DFT results

Calculations on a gain peak (mostly the Si-H stretch of SiH bonded to three Si) in the infrared difference spectrum (after less before, reacting groups only, field normal to the surface, 20 cm-1 line width) of the step GeH4(g) → GeH3* + H* (at two bonded surface atoms (bare Si and bare Si)) on Si(110) covered with hydrogen except at the reacting site (supercell cross-section 1.3 nm²) with r2SCAN+rVV10 (remark: not checked against measurements; the product may have lower forms) yield a per-cell gain in infrared absorption intensity, given as that of one equally tall line of 9.3 km/mol.
Calculations on a gain peak (mostly the symmetric C-H stretch of CH3 bonded to N) in the infrared difference spectrum (after less before, reacting groups only, field normal to the surface, 20 cm-1 line width) of the step Hf-O-H* + SiH(NMe2)3 → Hf-O-SiH(NMe2)2* + HNMe2 (earlier: HfCl4 binds at O-H and loses Cl as HCl, then H2O replaces the grafted group's Cl with OH, releasing HCl (three times)) on α-cristobalite SiO2(101) slab bearing 4.9 single silanols (≡Si-OH) per square nanometer of surface (supercell cross-section 1.6 nm²) with r2SCAN+rVV10 (remark: not checked against measurements; the product may have lower forms) yield a per-cell gain in infrared absorption intensity, given as that of one equally tall line of 62 km/mol.
Calculations on a gain peak (mostly the N-H stretch of hydrogen-bonded NH2 bonded to Hf and Si) in the infrared difference spectrum (after less before, reacting groups only, field normal to the surface, 20 cm-1 line width) of the step N-H* + HfBr4 → N-HfBr3* + HBr on β-Si3N4(0001) covered with NH2 (6.0 nm⁻²) and NH (6.0 nm⁻²) (supercell cross-section 1.5 nm²) with r2SCAN+rVV10 (remark: not checked against measurements; the product may have lower forms) yield a per-cell gain in infrared absorption intensity, given as that of one equally tall line of 13 km/mol.